r2SCAN meta-GGA run on orthorhombic BaCo2O5Sm [Pmmm, orthorhombic] (remark: 4f moments left out) finished: net moment = 0.00 μB per atom
r²SCAN+rVV10 run on orthorhombic BeHI [Cmc21, orthorhombic] finished: net moment = 0.00 μB per atom